DFT results

| Compound | System | Functional | Remark | Ideal tensile strength (maximum normal stress) [GPa] |
|---|---|---|---|---|
| Si solute occupying a host-atom site in the Σ5 (210)/[001] symmetric tilt GB of fcc Cu | Si boundary coverage Γ = 1/(0.14 nm²), extension normal to the boundary at 0 K with the in-plane lattice clamped, bicrystal with 30 sites, least width 3.6 Å and 12 Å between adjacent boundaries | RPBE | not checked against measurements; a rearranged structure's, as it gave way in part first, so it may depend much on the loading steps; usually a few % past an instability | 13.6 |